According to PBE, CaInAlO4 [R3m] (remark: doubtful: it includes the strain energy of another functional's geometry) has a ΔEf of -2.3 eV atom⁻¹.